According to DFT-PBEsol, tetragonal IrRu [P4/mmm, #123] has a density of states within about 0.2 eV of the Fermi level of 0.889 states/eV per atom and a mean Fermi velocity of 7.076 10⁵ m/s.
According to DFT-PBEsol, the (10-11) surface of ilmenite (FeO3Ti) (8.3 Å thick layer) has a density of states within about 0.2 eV of the Fermi level of 0.308 states/eV per atom, a spin polarisation near the Fermi level of -100 % and a largest spin moment on one atom of 3.218 μB.
At the DFT-PBE level, the rhombohedral As3Sn4(10-11) surface [R-3m, #166] (3.5 Å thick layer) (remark: doubtful) shows a density of states within about 0.2 eV of the Fermi level of 0.353 states/eV per atom.
According to PBE+D3(BJ), a sheet of Ta3VSe8 [C2/m] (1 layer) has a density of states within about 0.2 eV of the Fermi level of 0.409 states/eV per atom, a spin polarisation near the Fermi level of -16.57 % and a largest spin moment on one atom of 0.665 μB.
According to vdW-DF-cx, the alpha-B2Mo(11-20) surface (10.6 Å thick layer) has a density of states within about 0.2 eV of the Fermi level of 0.509 states/eV per atom.
According to DFT (LDA), a two-dimensional (2D) nanosheet of tetragonal Fe2SSe [P4mm, #99] (2-layer slab) (remark: doubtful) has a density of states within about 0.2 eV of the Fermi level of 0.641 states/eV per atom.
At the DFT-PBEsol level, the tetragonal CN2Ti2Zr(110) surface [I4mm, #107] (6.6 Å thick layer) shows a density of states within about 0.2 eV of the Fermi level of 0.287 states/eV per atom.
According to DFT (LDA), a (100)-oriented slab of SbSn (ca. 9 Å thick, outermost tin exchanged for aluminum) has a density of states within about 0.2 eV of the Fermi level of 0.572 states/eV per atom.
At the DFT-r2SCAN level, the (010) surface of ZrTiSi2 [P21/m] (3.7 Å film) shows a density of states within about 0.2 eV of the Fermi level of 0.590 states/eV per atom.
At the DFT-PBEsol level, a (10-10) film of PtSn (about 7 Å thick, with Ge for the outermost Sn) shows a density of states within about 0.2 eV of the Fermi level of 0.449 states/eV per atom.
At the DFT-PBEsol level, the hexagonal CdCu2Li(10-10) surface [P6_3/mmc, #194] (11.0 Å thick layer) shows a density of states within about 0.2 eV of the Fermi level of 0.335 states/eV per atom.
According to DFT-PBEsol, orthorhombic MoSi6W2 [Fmmm, #69] has a density of states within about 0.2 eV of the Fermi level of 0.084 states/eV per atom.
At the DFT (LDA) level, the tetragonal Ni2Pt(100) surface [I4/mmm, #139] (4.0 Å thick layer) (remark: doubtful: the cell's symmetry or starting geometry may have kept it from a lower structure) shows a density of states within about 0.2 eV of the Fermi level of 1.868 states/eV per atom, a spin polarisation near the Fermi level of -59.02 % and a largest spin moment on one atom of 0.806 μB.
At the DFT-PBEsol level, the monoclinic C6MoSi2Ti3(100) surface [C2, #5] (14.5 Å thick layer) shows a density of states within about 0.2 eV of the Fermi level of 0.336 states/eV per atom.
According to DFT-PBE, the (001) surface of MoGe2 [Pnma] (17.1 Å film) has a density of states within about 0.2 eV of the Fermi level of 0.308 states/eV per atom.
According to DFT-PBE, the orthorhombic AsNbPV(100) surface [Imm2, #44] (10.0 Å thick layer) has a density of states within about 0.2 eV of the Fermi level of 0.815 states/eV per atom.